Ba₃VBS₇ [Pnma, no. 62] by r²SCAN+rVV10 => VB1–VB2 splitting 0.00 eV